DFT-r2SCAN gives Sn₃TlLi₆ (P2₁/m) an enthalpy of formation of -0.35 eV atom⁻¹.

DFT-r2SCAN gives CdMn2SnO6 (R3) an enthalpy of formation of -1.82 eV atom⁻¹.